Computed values

clean Cu(111), inhibitor layer of butanoic acid (bound by nPrCOOH → C4H7O2* + ½ H2), 1.48 nm² surface unit cell; rev-vdW-DF2//r²SCAN+rVV10 (remark: r2SCAN+rVV10 missed its lab check on layers' densities and losses); reaction energy per added molecule (from 4 to 4.7 per nm²): -0.97 eV; reaction energy per added molecule (from 4.7 to 5.4 per nm²): -0.68 eV; reaction energy per added molecule (from 5.4 to 6.1 per nm²): 0.12 eV; reaction energy per added molecule (from 6.1 to 6.7 per nm²): 0.99 eV
bare monoclinic HfO2(001), ordered monolayer of the phosphonic acid C6H7O3P (R-PO(OH)2 → RPO3H* + H*, R = phenyl, H* on a surface anion); BEEF-vdW on rev-vdW-DF2 geometries (remark: not checked against measurements; a small difference, which magnifies errors; at one density or more, includes a rearrangement of the surface; at one density or more, protons moved, so the layer isn't quite the equation's product); reaction energy per added molecule (on going from 2.53 to 3.79 per nm², negative if favourable): -2.0 eV
amorphous Al2O3 with 7.2 OH per nm², inhibitor layer of isopropanol (bound by iPrOH + OH* → C3H7O* + H2O), 1.11 nm² cell; r²SCAN+rVV10 (remark: this method missed its lab check on layers' densities and losses; one patch of a glass that a learned potential made; the slab has a lower form); reaction energy per added molecule (from 0 to 0.9 per nm²): -0.29 eV; reaction energy per added molecule (from 0.9 to 1.8 per nm²): -0.18 eV; reaction energy per added molecule (from 1.8 to 2.7 per nm²): -0.24 eV; reaction energy per added molecule (from 2.7 to 3.6 per nm²): -0.12 eV; reaction energy per added molecule (from 3.6 to 4.5 per nm²): 0.41 eV
amorphous SiO$_2$ with 4.1 OH/nm², inhibitor layer of phenol (bound by phenol + OH* → C6H5O* + H2O), 1.45 nm² surface unit cell; HSE06-D3(BJ)//r²SCAN+rVV10 (remark: r2SCAN+rVV10 missed its lab check on layers' densities and losses; one patch of a glass that a learned potential made; the slab has a lower form; this layer may not form); reaction energy per added molecule (from 0 to 0.7 per nm²): -0.39 eV; reaction energy per added molecule (from 0.7 to 1.4 per nm²): -0.15 eV; reaction energy per added molecule (from 1.4 to 2.1 per nm²): -0.07 eV; reaction energy per added molecule (from 2.1 to 2.8 per nm²): -0.33 eV; reaction energy per added molecule (from 2.8 to 3.4 per nm²): -0.34 eV; reaction energy per added molecule (from 3.4 to 4.1 per nm²): 0.24 eV